First-principles data

With r2SCAN+rVV10//rev-vdW-DF2, we obtain for the dissociation of adsorbed RhF6 into adsorbed RhF5 and F on Al-precovered Rh(111) (11.9 Al atoms per nm²) (1.01 nm² surface supercell) (remark: the same calculation in rev-vdW-DF2 missed its lab check on clean surfaces' barriers; the search may have missed a lower arrangement of the layer; the slab's lower magnetic state isn't used; further bonds break past the saddle) an ETS relative to the gas-phase reactant of -9.34 eV and a transition-state energy relative to that on the clean surface, both referenced to the gas phase of -4.69 eV.

Calculations on the reaction Ti(N(CH3)2)3(Cp)* → Ti(N(CH3)2)3* + (Cp)* on Si-terminated C54-TiSi2(111) precovered with 8.8 Cl per nm² (1.82 nm² surface supercell) with rev-vdW-DF2 (remark: this method missed its lab check on clean surfaces' barriers; the surface itself rearranges; counts from the reactant's rearranged layer; may include a further rebuilding of the surface; a lower path may have been missed) yield an ETS relative to the gas-phase reactant of 0.97 eV.

Calculations on Si2H6* → 2 SiH3* over Ni–Si-terminated NiSi(111) bearing 8.6 CO per nm² (1.16 nm² surface supercell) with optB88-vdW//rev-vdW-DF2 (remark: the same calculation in rev-vdW-DF2 missed its lab check on clean surfaces' barriers; the saddle has no imaginary mode on a rigid slab; the surface itself rearranges; the layer rearranges into a higher form than its reference, and a lower one may exist; DFT didn't follow the whole path) yield an ETS relative to the gas-phase reactant of 1.68 eV.

Calculations on the elementary step CH3CH2I* → CH2CH2I* + H* on the Ru(0001) surface precovered by 1.9 chd nm⁻² (1.59 nm² cell, chd: 1,3-cyclohexadiene) with RPBE//rev-vdW-DF2 (remark: any barrier to entering the layer is left out; only an estimate, as no saddle converged; a reactant or product has no intact minimum; further bonds break past the saddle) yield an ETS relative to the gas-phase reactant of 1.28 eV.

With rev-vdW-DF2, we obtain for the reaction SiH3CH3* → CH3* + SiH3* on Si-terminated CoSi2(111) precovered with 2.7 Me-amd per nm² (1.49 nm² cell, Me-amd: N,N'-dimethylacetamidinate) (remark: this method missed its lab check on clean surfaces' barriers; the layer has a lower arrangement that the search missed; counts from the reactant's rearranged layer; the top may be too high, as its layer is in a higher form than the reactant's; the barrier may be too low, as DFT didn't follow the whole path) an ETS relative to the gas-phase reactant of 1.63 eV.

Calculations on the reaction RhF6* → RhF5* + F* on Si-terminated MnP-type RhSi(011) (axes b < a < c) precovered with 10.1 F per nm² (1.58 nm² surface supercell) with r2SCAN+rVV10//rev-vdW-DF2 (remark: the same calculation in rev-vdW-DF2 missed its lab check on clean surfaces' barriers; the layer has a lower arrangement that the search missed; the saddle has no imaginary mode on a rigid slab; a structure isn't fully relaxed; the surface itself rearranges; the layer rearranges into a higher form than its reference, and a lower one may exist; may include a further rebuilding of the surface; any barrier to entering the layer is left out) yield an ETS relative to the gas-phase reactant of -6.44 eV.

Calculations on elimination of the cyclopentadienyl ligand from surface-bound Al(CH3CH(CH2)CH3)2(cyclopentadienyl), leaving Al(CH3CH(CH2)CH3)2* and cyclopentadienyl* on the Al-terminated (100) face of NiAl with r2SCAN+rVV10//rev-vdW-DF2 (remark: the same calculation in rev-vdW-DF2 missed its lab check; the barrier may be far too high, as the path may not begin at the reactant's lowest pose; the path may not begin at the reactant's pose) yield an ETS relative to the gas-phase reactant of -1.68 eV.

With RPBE//rev-vdW-DF2, we obtain for the splitting of surface-bound CH3CH(CH3)OH into surface-bound CH3CH(CH2)OH and H on the molybdenum (110) surface already carrying 2.3 ethylcyclopentadienyl ligands per square nanometer (1.75 nm² surface supercell) an ETS relative to the gas-phase reactant of 2.04 eV.

Calculations on the surface reaction SiCl4* → SiCl3* + Cl* over IrSi(011), Si-terminated, axes b < a < c, with a preadsorbed Ir density of 19.1 per nm² (1.57 nm² surface supercell) with RPBE//rev-vdW-DF2 yield an ETS relative to the gas-phase reactant of 0.83 eV.

With optB88-vdW//rev-vdW-DF2, we obtain for the reaction SiH2I2* → SiHI2* + H* on Ni-terminated δ-Ni2Si(100) (axes b < a < c) precovered with 22.9 Ni per nm² (1.05 nm² cell) (remark: the same calculation in rev-vdW-DF2 missed its lab check on clean surfaces' barriers; the saddle is mainly another motion than the bond's breaking; further bonds break past the saddle) an ETS relative to the gas-phase reactant of -1.54 eV.

Calculations on the reaction ScCp2Cl* → ScCp2* + Cl* on Al/Sc-terminated Al3Sc(111) precovered with 6.9 Cl per nm² (2.03 nm² surface supercell) with rev-vdW-DF2 (remark: this method missed its lab check on clean surfaces' barriers; the barrier may be too high, as the path starts above the reactants' lowest state; any barrier to entering the layer is left out) yield an ETS relative to the gas-phase reactant of -0.29 eV.

With optB88-vdW//rev-vdW-DF2, we obtain for IrH(CO)4* → Ir(CO)4* + H* on Ir(111) precovered with 5.8 CO/nm² (1.03 nm² surface supercell) (remark: the same calculation in rev-vdW-DF2 missed its lab check on clean surfaces' barriers; the layer rearranges into a higher form than its reference, and a lower one may exist; only an estimate, as no saddle converged) an ETS relative to the gas-phase reactant of -2.12 eV.

With RPBE//rev-vdW-DF2, we obtain for the reaction MoI4* → MoI3* + I* on Si-terminated tetragonal MoSi2(112) precovered with 7.3 H per nm² (1.24 nm² cell) (remark: the surface itself rearranges; the layer rearranges into a higher form than its reference, and a lower one may exist) an ETS relative to the gas-phase reactant of 0.21 eV.

With r2SCAN+rVV10//rev-vdW-DF2, we obtain for the decomposition of WF6* to WF5* + F* over silicon-terminated tetragonal WSi2(112) with preadsorbed tungsten (18.5 atoms/nm²) (1.24 nm² surface supercell) (remark: the same calculation in rev-vdW-DF2 missed its lab check on clean surfaces' barriers; the layer is metastable; only an estimate, as no saddle converged) an ETS relative to the gas-phase reactant of -5.61 eV.

With RPBE//rev-vdW-DF2, we obtain for the SiH3N(CH3)2* → SiH2N(CH3)2* + H* step on Si-terminated NiSi2(111) at a CO precoverage of 7.8 nm⁻² (1.15 nm² surface supercell) (remark: the layer has a lower arrangement that the search missed; the layer is metastable; any barrier to entering the layer is left out) an ETS relative to the gas-phase reactant of 1.59 eV.

Calculations on the reaction Ru(CO)4* → Ru(CO)3* + CO* on Ru/Si-terminated CsCl-type RuSi(110) precovered with 10.3 H per nm² (0.97 nm² cell) with r2SCAN+rVV10//rev-vdW-DF2 (remark: the same calculation in rev-vdW-DF2 missed its lab check on clean surfaces' barriers; the layer rearranges into a higher form than its reference, and a lower one may exist; only an estimate, as no saddle converged) yield an ETS relative to the gas-phase reactant of -3.29 eV.

Calculations on the surface reaction Ti(C6H6)2_ads → Ti(C6H6)_ads + C6H6_ads at the N/Ti-terminated (100) surface of TiN with RPBE//rev-vdW-DF2 (remark: the path may rise further; only an estimate, as no saddle converged) yield an ETS relative to the gas-phase reactant of 2.26 eV.

Calculations on the elementary step CH3CH(CH3)CH3* + * → CH3CH(CH2)CH3* + H* on Ni2Al3(10-11) with Al termination with RPBE//rev-vdW-DF2 yield an ETS relative to the gas-phase reactant of 1.45 eV.

With optB88-vdW//rev-vdW-DF2, we obtain for the reaction Al(CH3CH(CH2)CH3)3* → Al(CH3CH(CH2)CH3)2* + CH3CH(CH2)CH3* on Al/Cu-terminated η2-CuAl(001) (axes b < c < a) (remark: the same calculation in rev-vdW-DF2 missed its lab check) an ETS relative to the gas-phase reactant of -1.54 eV.

With optB88-vdW//rev-vdW-DF2, we obtain for the reaction TiCpCl3* → TiCl3* + (Cp)* on Al-terminated Al3Ti(110) precovered with 17.1 H per nm² (1.4 nm² surface supercell) (remark: the same calculation in rev-vdW-DF2 missed its lab check on clean surfaces' barriers; the layer rearranges into a higher form than its reference, and a lower one may exist; the search may have missed a lower arrangement of the layer; the path may rise further; any barrier to entering the layer is left out; only an estimate, as no saddle converged) an ETS relative to the gas-phase reactant of 0.05 eV.

Calculations on the Co(CO)3(NO)* → Co(CO)3* + NO* step on a mixed Co/Si-terminated CoSi(100) slab carrying 3.4 co-adsorbed CO per nm² (1.17 nm² surface supercell) with rev-vdW-DF2 (remark: this method missed its lab check on clean surfaces' barriers; the barrier may be too high, as the path starts above the reactants' lowest state) yield an ETS relative to the gas-phase reactant of -1.49 eV.

Calculations on dissociation of adsorbed CuI into Cu and I on the Al-terminated (001) surface of θ-CuAl2 at a C2H5 precoverage of 6.2 nm⁻² (1.46 nm² surface supercell) with rev-vdW-DF2 (remark: this method missed its lab check on clean surfaces' barriers; the layer has a lower arrangement that the search missed; the barrier may be too high, as the path starts above the reactants' lowest state; the saddle has no imaginary mode on a rigid slab; the surface itself rearranges) yield an ETS relative to the gas-phase reactant of -1.87 eV and a transition-state energy relative to that on the clean surface, both referenced to the gas phase of 1.01 eV.

Calculations on SiH2Cl2* dissociation into SiH2Cl* and Cl* on Si-terminated NbSi2(10-12) with 16.3 preadsorbed F atoms per nm² (1.53 nm² surface supercell) with RPBE//rev-vdW-DF2 (remark: the layer has a lower arrangement that the search missed; the barrier may be far too high, as the path may not begin at the reactant's lowest pose; the surface itself rearranges; counts from the reactant's rearranged layer; the top may be too high, as its layer is in a higher form than the reactant's; may include a further rebuilding of the surface) yield an ETS relative to the gas-phase reactant of 6.35 eV.

With RPBE//rev-vdW-DF2, we obtain for C2H2* → 2 CH* over Al–Co-terminated CoAl(110) bearing 4.4 CO per nm² (0.91 nm² surface supercell) (remark: any barrier to entering the layer is left out) an ETS relative to the gas-phase reactant of -0.28 eV.

With rev-vdW-DF2, we obtain for the reaction Ru(tmm)(CO)3* → Ru(CH2C(CH)CH2)(CO)3* + H* on Al-terminated RuAl(100) precovered with 22.3 Ru per nm² (1.61 nm² cell, tmm: trimethylenemethane) (remark: this method missed its lab check on clean surfaces' barriers; the program warned about an electronic state; the search may have missed a lower arrangement of the layer) an ETS relative to the gas-phase reactant of -5.04 eV.

With RPBE//rev-vdW-DF2, we obtain for the reaction Si3H8* → SiH3SiH2SiH2* + H* on Si-terminated PtSi(011) (axes b < a < c) precovered with 3.8 CH3 per nm² (1.58 nm² surface supercell) (remark: any barrier to entering the layer is left out) an ETS relative to the gas-phase reactant of 1.05 eV.

With RPBE//rev-vdW-DF2, we obtain for the fragmentation Si3H8(a) → SiH3SiH2(a) + SiH3(a) on (210)-oriented HfSi with silicon termination (axis convention b < c < a) an ETS relative to the gas-phase reactant of -0.88 eV.